Formula & Symmetry & System & Functional & Remark & Result & experiment \\
\hline
Mo3InO6 & P-1 & - & r²SCAN & - & magnetic moment per atom 0.00 μB/atom & - \\
SiS2O8 & P2_1/c & - & HSE06 & - & volume per atom 10.8 Å³ per atom & - \\
ZrTmCsSe4 & P-1 & - & HSE06 & 4f levels left out & computed band gap Eg 1.99 eV & - \\
Al2ZnPd2 & P4/mbm & - & r²SCAN & - & computed band gap Eg 0.00 eV & - \\
Cu2Mg2Sr2BaAs2P2 & P-31m & - & HSE06 & - & magnetic moment per atom 0.00 μB/atom & - \\
Ir5Co3 & C2/c & - & r²SCAN & - & formation energy 0.04 eV per atom & - \\
BiAsO3 & P2_1/m & - & G0W0@r²SCAN (with r²SCAN's spin-orbit coupling added) & - & computed G0W0+SOC direct band gap 3.34 eV; computed difference between the direct and fundamental band gaps (G0W0+SOC) 0.13 eV & - \\
lanthanum metaphosphate & C222_1 & - & r²SCAN & - & magnetic moment per atom 0.00 μB/atom & - \\
ScLa3O6 & R-3 & - & HSE06 & - & computed smallest direct band-gap energy Eg,dir 5.63 eV; D_calc 5.64 g/cc; formation energy with respect to competing phases 32 meV per atom & - \\
Zr7K2N10 & C2/m & - & a learned potential, on a structure that the potential relaxed and DFT didn't & - & MLIP-relaxed volume (no DFT relaxation) 14.25 Å³ per atom; E_f (MLIP energy and geometry, not DFT-relaxed) -1.430 eV per atom; MLIP energy above competing phases (MLIP-relaxed structure, no DFT relaxation) 84 meV per atom & - \\
GaB4As5 & C2 & - & r²SCAN+rVV10 & - & volume per atom 15.1 Å³ per atom & - \\
C54-titanium disilicide & - & (101) facet & r²SCAN & - & work function Φ 4.95 eV & TiSi2 (Fddd): work function 3.95 eV \\
GaPtRhFe3 & Imm2 & (010) facet, slab: large & r²SCAN & - & adsorption energy E_ads of O at the r2SCAN level 0.52 eV & - \\
Al6KO2N5 & P-4m2 & (001) facet & r²SCAN+rVV10 & - & γ_surf 0.79 J/m2 & - \\
CsRbSH2Se & Pm & - & evGW0 & - & computed band gap Eg 5.66 eV & - \\
ScAg3Hg4 & Im-3m & (110) surface & r²SCAN & - & work function Φ 3.89 eV & - \\
Ruddlesden-Popper strontium orthotitanate & I4/mmm & - & DD-r²SCANH with spin-orbit coupling & - & Eg^dir − Eg (DD-r2SCANH) 0.15 eV & - \\
Ti3O3N & Pm-3m & - & r²SCAN+rVV10 & - & volume per atom 9.9 Å³ per atom & - \\
PbWNbTi & I4/mmm & - & r²SCAN & - & formation energy with respect to competing phases 85 meV per atom & - \\
AlNi15Y16O55F & R3m & - & r²SCAN+U & - & magnetic moment per atom 0.00 μB/atom & - \\
Sn3Ni5Li & P6_3/mcm & (10-10) facet & r²SCAN & - & adsorption energy of the undissociated CO2 molecule with the r²SCAN meta-GGA -1.42 eV & - \\
Ti9Pt7N2 & Pm-3m & - & r²SCAN & - & volume per atom 14.4 Å³ per atom & - \\
InYTe2 & R-3m & - & r²SCAN+rVV10 & - & formation energy -1.14 eV per atom & - \\
Ga2MnMg & P4/mmm & - & r²SCAN & - & shear elastic modulus 38 GPa; modulus of elasticity 97 GPa & - \\
SnNiLi & F-43m & (210) facet, no spin & r²SCAN & - & work function Φ 3.48 eV & - \\
GaZr4P2Te4 & P2/m & (102) surface, slab: large & RPBE & - & RPBE-calculated oxygen adsorption energy ΔE_O* 0.06 eV & - \\
KYPt4 & P6/mmm & - & r²SCAN & - & formation energy -0.67 eV per atom & - \\
AlMn3 & Fm-3m & element: Al & r²SCAN & - & surface energy for the energetically favored orientation and termination 1.56 J/m2; WF of the most easily formed facet in its most stable termination 4.48 eV & - \\
Mn2C & Pbcn & (111) facet & r²SCAN & - & work function Φ 3.81 eV & - \\
KHg4Ga5Se6S6 & P1 & - & DD-r²SCANH with spin-orbit coupling & - & Eg^dir − Eg (DD-r2SCANH) 0.00 eV & - \\
germanium selenide & P2_13 & - & r²SCAN & - & D_calc 5.00 g/cc; crystal binding energy relative to isolated atoms 3.37 eV per atom & GeSe (Pnma): density 5.6 g/cm³, cohesive energy 642 kJ/mol (heats of formation) \\
β′-molybdenum trioxide & - & element: O & r²SCAN+U & - & O vacancy formation energy E_vac at the surface 2.75 eV & - \\